Crystal  Functional  ΔE_ZPE,ads [eV]  net Bader charge of the adsorbate [e]  Work function change upon adsorption at one adsorbate per 1.01 nm² [eV]  Wavenumber of the stiffest harmonic adsorbate mode [cm⁻¹]
Al(N(CH3)2)F2 adsorbed at the Al/Ru-terminated (110) face of RuAl  rev-vdW-DF2  0.02  -0.10  0.13  3010